First-principles data

- HgZn2S3 (P21): GGA-PBEsol (remark: doubtful: it relaxed to a cell whose proportions differ from the given one's by over 8%) transverse speed of sound in a polycrystal 2.156 km/s, elastic Debye temperature 260.9 K
- SnZn₂GeO₆ (R3, #146): rigid-ion Morse (force field) transverse speed of sound in a polycrystal 4.002 km/s, elastic Debye temperature 611.8 K
- Ni4Cu5 (I4/mmm): GGA-PBEsol transverse speed of sound in a polycrystal 2.818 km/s, elastic Debye temperature 425.1 K
- Ga₄Ir₄Fe₄Ti₂ZrHf (I4̄2m, #121): PET-OMat-S (machine-learned potential) transverse speed of sound in a polycrystal 2.787 km/s, elastic Debye temperature 382.1 K
- Sn₃HfCd₄O₁₂ (P1̄, #2): SevenNet-0 (machine-learned potential) transverse speed of sound in a polycrystal 2.995 km/s, elastic Debye temperature 427.9 K
- Li2NbO3 (C2/m): GGA-PBEsol transverse speed of sound in a polycrystal 3.898 km/s, elastic Debye temperature 609.2 K
- InAl₇B₂N₄As₆ (Pm, #6): SevenNet-0 (machine-learned potential) (remark: doubtful: it relaxed to a cell whose proportions differ from the given one's by over 8%) transverse speed of sound in a polycrystal 2.198 km/s, elastic Debye temperature 287.7 K
- Cu₈Pt₆CoFe (P1̄, #2): EAM (force field) transverse speed of sound in a polycrystal 1.775 km/s, elastic Debye temperature 257.7 K
- ZnHg₂Cd₂Se₂S₃ (Cm, #8): Stillinger-Weber (force field) transverse speed of sound in a polycrystal 2.174 km/s, elastic Debye temperature 247.0 K
- Li₄Si₂Se₅S (Cm, #8): PET-OMAD-S (machine-learned potential) transverse speed of sound in a polycrystal 1.962 km/s, elastic Debye temperature 233.8 K
- In₄ScN₅ (Cm, #8): GGA-PBEsol transverse speed of sound in a polycrystal 2.784 km/s, elastic Debye temperature 375.7 K
- SnIn₅SbAs₂Te (P1, #1): PET-OMat-S (machine-learned potential) transverse speed of sound in a polycrystal 1.877 km/s, elastic Debye temperature 192.0 K
- Zn₂Au₃AgPd₄ (Amm2, #38): r2SCAN meta-GGA transverse speed of sound in a polycrystal 1.792 km/s, elastic Debye temperature 241.2 K
- Sn₈Au₂Pd₃Ag (Pm, #6): PET-MAD-S 1.6 (machine-learned potential) transverse speed of sound in a polycrystal 1.490 km/s, elastic Debye temperature 177.3 K
- FeCoNi8 (P4/m): MACE-MPA-0 (machine-learned potential) transverse speed of sound in a polycrystal 3.382 km/s, elastic Debye temperature 504.6 K
- W₂Re₃Ta₂ (Cm, #8): PET-OMAD-S (machine-learned potential) transverse speed of sound in a polycrystal 2.366 km/s, elastic Debye temperature 315.7 K